Formula & Symmetry & System & Method & Remark & Result \\
\hline
aluminium nitride (AlN) & - & Hf–vacancy complex (Hf$_{\mathrm{Al}}$–v$_{\mathrm{N}}$), charge -2, atom: N with 3 Al at 1.85 to 1.89 Å and 1 Hf at 2.18 Å, 2.2 Å from the defect & HSE06 ΔSCF on r2SCAN geometries & such values missed their lab check & N 1s core-level shift relative to the perfect crystal -1.30 eV \\
hydroxyl-terminated α-Al$_2$O$_3$(0001) at a bridging OH coverage of 15.3 nm⁻² & - & N atom (in C4H13N2Si; bonded to 2 C and Si; accepting an H bond from O; one of 2 alike) of the adsorbed product of the step O-H* + SiH(NMe2)3 → O-SiH(NMe2)2* + HNMe2, surface coverage 0.73 nm⁻² & HSE06 ΔSCF on r2SCAN+rVV10 geometries & not checked against measurements; the product may have lower forms & N 1s CLS (ref.: N bonded to 2 C and Si in SiH(NMe2)3 gas) -0.79 eV \\
gallium mononitride (GaN) & - & Ru interstitial (Ru$_{\mathrm{i}}$), charge 0, atom: N with 1 Ru at 1.82 Å and 2 Ga at 1.85 to 1.92 Å, 1.8 Å from the defect & PBEsol ΔSCF on r2SCAN geometries & such values missed their lab check; the ground state's spin is unsure; less sure, as charge may have moved towards the hole & N 1s core-level shift relative to the perfect crystal -0.61 eV \\
β-trisilicon tetranitride & - & Au on the Si site (Au$_{\mathrm{Si}}$), charge -3, atom: N with 2 Si at 1.62 Å and 1 Au at 2.46 Å, 2.5 Å from the defect & HSE06 ΔSCF on r2SCAN geometries & such values missed their lab check & N 1s core-level shift relative to the same site in the perfect crystal -3.74 eV; N 1s XPS chemical shift vs. the mean of all nitrogen sites in the defect-free crystal -4.04 eV \\
hydroxylated monoclinic HfO$_2$($\bar{1}$11) surface (2.3 terminal OH/nm², 2.3 bridging OH/nm²) & - & N atom (in C7H12HfNO; bonded to 2 C and Hf, and to Hf of the surface) of the adsorbed product of the step O-Hf(C5H5)(NMe2)2* + H2O → O-Hf(C5H5)(NMe2)(OH)* + HNMe2 (earlier: HfCp(NMe2)3 binds at O-H and loses NMe2 as HNMe2), surface coverage 0.76 nm⁻² & PBEsol ΔSCF on r2SCAN+rVV10 geometries & not checked against measurements; the product may have lower forms & N 1s core-level shift (CLS) vs. N bonded to 2 C and Hf in gas-phase CpHf(NMe2)3, averaged over 3 such atoms 0.19 eV \\
bare Ir(111) & - & N atom (in C9H17N2Zr; bonded to 2 C and Zr, and to Ir of the surface; one of 2 alike) of reacted ZrCp(NMe2)3 (split into C9H17N2Zr (on Ir) and C2H6N (on Ir)), coverage 0.98 per nm² & r2SCAN ΔSCF on r2SCAN+rVV10 geometries & not checked against measurements; other products may be lower & core-level N 1s binding-energy shift (relative to N bonded to 2 C and Zr in gaseous ZrCp(NMe2)3, a mean over 3 such atoms, after adding the adsorbate-free surface's work function) 1.41 eV; initial-state part of the N 1s shift (relative to N bonded to 2 C and Zr in gaseous ZrCp(NMe2)3, a mean over 3 such atoms, after adding the adsorbate-free surface's work function) 3.71 eV; final-state (screening) part of the N 1s shift (relative to N bonded to 2 C and Zr in gaseous ZrCp(NMe2)3, a mean over 3 such atoms, after adding the adsorbate-free surface's work function) -2.30 eV \\
h-boron nitride & P6$_3$/mmc, No. 194 & Mg–H complex (Mg$_{\mathrm{B}}$–H$_{\mathrm{i}}$), at the measured lattice, charge 0, atom: N with 2 B at 1.39 to 1.40 Å and 1 Mg at 1.91 Å, 1.6 Å from the defect & r2SCAN ΔSCF & such values missed their lab check & N 1s core-level shift relative to the perfect crystal -2.23 eV; initial-state term of ΔE$_B$(N 1s) (defective minus perfect crystal) -2.15 eV; screening contribution to the N 1s binding-energy shift with respect to the pristine crystal -0.08 eV \\
bare (100)-oriented germanium surface with asymmetric dimers in a primitive (2×2) pattern & - & N atom (in C8H24N4Ta; bonded to 2 C and Ta; N-C 1.45 to 1.46 Å, N-Ta 1.96 Å; one of 2 alike) of the adsorbed product of the step Ta(NMe2)5 → Ta(NMe2)4* + NMe2*, surface coverage 0.78 nm⁻² & r2SCAN ΔSCF on r2SCAN+rVV10 geometries & not checked against measurements; the product may have lower forms & N 1s BE shift, ref. N bonded to 2 C and Ta in gaseous Ta(NMe2)5, averaged over 5 such atoms 0.52 eV; N 1s ΔE$_i$, initial-state part, relative to N bonded to 2 C and Ta in gaseous Ta(NMe2)5, averaged over 5 such atoms 2.26 eV; final-state effect in the N 1s core-level binding energy shift with respect to N coordinated to 2 C and Ta in gas-phase PDMAT, averaged over 5 such atoms -1.74 eV \\